Simulation summary

* Mn$_{5}$Co$_{3}$ (Cmmm): r2SCAN meta-GGA shear elastic modulus 99.4 GPa, Young's modulus E 243 GPa, negative ratio of transverse to axial strain 0.22, density 7.66 g/cm³, bulk modulus 145 GPa, universal elastic anisotropy (A$_{U}$) 0.62
* WMnIr2 (P4/mmm): r2SCAN meta-GGA magnetic moment on the tungsten atom -0.60 Bohr magnetons, magnetic moment on the manganese atom 2.73 Bohr magnetons, magnetic moment on the iridium atom -0.17 Bohr magnetons
* Ca$_{12}$Cu$_{6}$Ga (Im$\bar{3}$): r2SCAN meta-GGA interstitial electron count per f.u. 1.14
* IrAuB (Fddd): r2SCAN meta-GGA unscreened intraband plasma energy 3.43 eV, lowest principal unscreened plasma frequency 2.83 eV, lowest plasmon energy 17.60 eV, fraction of incident sunlight absorbed by an opaque specimen 46 %, visible transmittance T$_{vis}$ at a film thickness of 10 nm 23 %, spectral width of the indefinite-permittivity range 0.00 eV
* SrP (P$\bar{6}$2m): HSE06 hybrid DFT theoretical minimum vertical gap between the valence and conduction bands 1.86 eV, theoretical fundamental gap including spin–orbit effects 1.12 eV
* CH$_{4}$N$_{4}$O$_{2}$ (Fdd2): r2SCAN+rVV10 electron effective mass m* 7.80 mₑ
* YZr$_{5}$In$_{6}$ (Immm): r2SCAN meta-GGA logarithmic volume derivative of the magnetic moment 5.67, bulk modulus 91.0 GPa
* Na3FeSe3 (P21/c): r2SCAN meta-GGA theoretical band-gap energy 1.38 eV
* C10H12F6O6 (P21/c): r2SCAN+rVV10 shifted to the HSE06 gap direct absorption edge (α = 1 μm⁻¹) 7.26 eV, theoretical absorption onset energy minus bandgap 0.04 eV, direct absorption edge (α = 10 μm⁻¹) 7.49 eV, linear absorption coefficient (direct transitions, 589 nm) 0.00 per μm, maximum theoretical PV efficiency for a 0.5-micrometer-thick absorber (direct absorption only) 0.0 %
* SrTeO$_{4}$ (C2/c): r2SCAN shifted to the HSE06 gap RI at 589 nm (vibration direction 45° from a) 1.85, n (E ∥ b, λ = 589 nm) 1.89, principal index of refraction at λ = 589 nm with vibration direction 11° from c 1.93
* CaMg$_{4}$Au (Pmma): r2SCAN meta-GGA Drude plasma energy ħΩ_p 4.52 eV, rms Fermi velocity ⟨v_F²⟩^(1/2) 6.97 ×10⁵ m/s, ρ$_{0λ}$ product 18.0 ×10⁻¹⁶ Ω m², minimum plasma frequency 3.22 eV, largest principal plasma frequency 5.25 eV, resistivity × MFP along the best axis 13.6 ×10⁻¹⁶ Ω m²
* SrMg$_{2}$Au$_{4}$ (I4/mmm): r2SCAN meta-GGA shear elastic modulus 29.0 GPa, Young's modulus E 77.5 GPa, negative ratio of transverse to axial strain 0.34, density 10.7 g/cm³, bulk modulus 78.4 GPa, universal elastic anisotropy (A$_{U}$) 0.53
* KTlZnCl$_{6}$ (P312): r2SCAN+rVV10 volume 27.6 Å^3/atom
* In$_{2}$Mo$_{2}$O$_{7}$(SeO$_{3}$)$_{2}$·H$_{2}$O (C2/c): r2SCAN + spin-orbit coupling spin splitting of the valence band 0.00 meV, valence-band linear Rashba/Dresselhaus spin-splitting coefficient 0.00 eV Å, spin splitting Δ$_{CB}$ 0.00 meV, coefficient α of the linear-in-k spin splitting in the conduction band 0.00 eV Å
* Mn2CrV3(PO4)6 (P1): r2SCAN+U electric field gradient V$_{zz}$ at Cr 0.56 ×10²¹ V/m², η$_{Q}$(Cr) 0.39, magnitude of e²qQ/h at the Cr site 2.04 MHz, highest Cr NQR frequency 1.04 MHz
* Co$_{6}$Zn$_{2}$CN (P4/mmm): r2SCAN meta-GGA g(E$_{F}$) 0.51 per eV per atom